With LAK with a full core hole on r²SCAN geometries, we obtain for an O atom (neighbours Ga at 1.82 Å (which has 4 O), Ga at 1.86 Å (4 O), In at 2.23 Å (6 O)) in amorphous InGaZnO4 (cooled at 3 K/ps) (defect-free, quenched sample 4, 1 eV broadening, energy scale calibrated to ZnO's measured peak) (remark: such values missed their lab check; a learned potential made the glass) an O K-edge absorption threshold (taken at a cross-section of 0.25 Mb) of 532.20 eV, a center of gravity of the O K-edge absorption from 528 to 548 eV of 538.66 eV, an O K-edge XAS peak position (1st of 4 peaks) of 535.3 eV, an O K-edge absorption peak energy (2nd of 4 peaks) of 537.3 eV, an energy position of peak 3 of 4 in the O K-edge absorption spectrum of 538.4 eV and an O K-edge NEXAFS peak position (4th of 4) of 545.5 eV.
Calculations on an O atom (of a hydroxyl; neighbours In at 2.20 Å (which has 5 O), In at 2.27 Å (6 O), In at 2.42 Å (6 O); H at 0.970 Å; 0.97 Å from the defect) at interstitial H (charge +1; as a hydroxyl; nearest metals In at 2.6 Å, In at 2.7 Å, In at 2.7 Å, Zn at 2.8 Å and Ga at 3.2 Å) in amorphous In-Ga-Zn oxide (In:Ga:Zn = 2:1:1) (1 eV broadening, energy scale calibrated to ZnO's measured peak) with r²SCAN with half a core hole (remark: such values missed their lab check; a learned potential made the glass) yield an O K-edge absorption threshold (taken at a cross-section of 0.25 Mb) of 533.14 eV, a center of gravity of the O K-edge absorption from 528 to 548 eV of 539.83 eV, an O K-edge XAS peak position (1st of 4 peaks) of 535.1 eV, an O K-edge absorption peak energy (2nd of 4 peaks) of 537.6 eV, an energy position of peak 3 of 4 in the O K-edge absorption spectrum of 539.4 eV and an O K-edge NEXAFS peak position (4th of 4) of 544.3 eV.
With r²SCAN with half a core hole, we obtain for an O atom (neighbours Ga at 1.84 Å (which has 4 O), Ga at 1.90 Å (5 O), Ga at 1.91 Å (3 O); 3.06 Å from the defect) at an O vacancy (charge 0; the missing O was bonded to 3 Ga; nearest metals Ga at 1.5 Å, Ga at 1.7 Å, Ga at 2.2 Å, Ga at 3.3 Å and Ga at 3.5 Å) in Ga2O3 (amorphous) (smeared by 1 eV, energy axis anchored to the peak position measured for ZnO) (remark: such values missed their lab check; a learned potential made the glass) an O K-edge absorption threshold (taken at a cross-section of 0.25 Mb) of 532.82 eV, a center of gravity of the O K-edge absorption from 528 to 548 eV of 539.58 eV, an O K-edge XAS peak position (1st of 2 peaks) of 539.4 eV and an O K-edge absorption peak energy (2nd of 2 peaks) of 542.9 eV.
With LAK with a full core hole on r²SCAN geometries, we obtain for an O atom (neighbours Ga at 1.83 Å (which has 4 O), Ga at 1.90 Å (4 O), Zn at 2.08 Å (4 O); 2.48 Å from the defect) at an O vacancy (charge +2; the missing O was bonded to 1 In, 2 Ga and 1 Zn; nearest metals Ga at 2.4 Å, Zn at 2.5 Å, In at 2.5 Å, Ga at 2.8 Å and Ga at 3.6 Å) in amorphous InGaZnO_x (In/Ga/Zn molar ratio 1/2/1) (smeared by 1 eV, energy axis anchored to the peak position measured for ZnO) (remark: such values missed their lab check; a learned potential made the glass) an O K-edge absorption threshold (taken at a cross-section of 0.25 Mb) of 532.41 eV, a center of gravity of the O K-edge absorption from 528 to 548 eV of 538.25 eV, an O K-edge XAS peak position (1st of 2 peaks) of 535.7 eV and an O K-edge absorption peak energy (2nd of 2 peaks) of 545.1 eV.
With r²SCAN with a full core hole, we obtain for the mean spectrum of 8 random O atoms in amorphous InGaZnO_x (In/Ga/Zn molar ratio 1/3/2) (non-defective cell, melt-quench realization 3, spectrum broadened by 1 eV, photon energies calibrated using the experimental ZnO peak) (remark: such values missed their lab check; a learned potential made the glass) an O K-edge absorption threshold (taken at a cross-section of 0.25 Mb) of 532.02 eV, a center of gravity of the O K-edge absorption from 528 to 548 eV of 538.59 eV, an O K-edge XAS peak position (1st of 3 peaks) of 534.4 eV, an O K-edge absorption peak energy (2nd of 3 peaks) of 537.7 eV and an energy position of peak 3 of 3 in the O K-edge absorption spectrum of 540.5 eV.
Calculations on an O atom (of a hydroxyl; neighbours Zn at 1.97 Å (which has 5 O), In at 2.25 Å (6 O); H at 0.983 Å; 0.98 Å from the defect) at interstitial H (charge +1; as a hydroxyl; nearest metals Ga at 2.3 Å, Zn at 2.5 Å, In at 2.5 Å, Ga at 2.6 Å and Zn at 2.9 Å) in amorphous InGaZnO_x (In/Ga/Zn molar ratio 2/1/2) (smeared by 1 eV, energy axis anchored to the peak position measured for ZnO) with LAK with a full core hole on r²SCAN geometries (remark: such values missed their lab check; a learned potential made the glass) yield an O K-edge absorption threshold (taken at a cross-section of 0.25 Mb) of 533.42 eV, a center of gravity of the O K-edge absorption from 528 to 548 eV of 539.29 eV, an O K-edge XAS peak position (1st of 2 peaks) of 537.3 eV and an O K-edge absorption peak energy (2nd of 2 peaks) of 543.7 eV.
With r²SCAN with half a core hole, we obtain for an O atom (neighbours Zn at 1.89 Å (which has 4 O), Zn at 2.02 Å (4 O), In at 2.10 Å (6 O), Zn at 2.14 Å (4 O)) in amorphous ternary oxide containing indium and zinc in a mole ratio of 1 to 3 (non-defective cell, melt-quench realization 1, spectrum broadened by 1 eV, photon energies calibrated using the experimental ZnO peak) (remark: such values missed their lab check; a learned potential made the glass) an O K-edge absorption threshold (taken at a cross-section of 0.25 Mb) of 532.02 eV, a center of gravity of the O K-edge absorption from 528 to 548 eV of 538.69 eV, an O K-edge XAS peak position (1st of 3 peaks) of 534.2 eV, an O K-edge absorption peak energy (2nd of 3 peaks) of 538.3 eV and an energy position of peak 3 of 3 in the O K-edge absorption spectrum of 546.1 eV.
Calculations on an O atom (neighbours Zn at 1.86 Å (which has 4 O), Zn at 1.94 Å (4 O), In at 2.06 Å (4 O)) in amorphous InGaZnO_x (In/Ga/Zn molar ratio 4/2/3) (non-defective cell, melt-quench realization 3, spectrum broadened by 1 eV, photon energies calibrated using the experimental ZnO peak) with r²SCAN with a full core hole (remark: such values missed their lab check; a learned potential made the glass) yield an O K-edge absorption threshold (taken at a cross-section of 0.25 Mb) of 531.52 eV, a center of gravity of the O K-edge absorption from 528 to 548 eV of 538.49 eV, an O K-edge XAS peak position (1st of 3 peaks) of 534.4 eV, an O K-edge absorption peak energy (2nd of 3 peaks) of 536.5 eV and an energy position of peak 3 of 3 in the O K-edge absorption spectrum of 545.0 eV.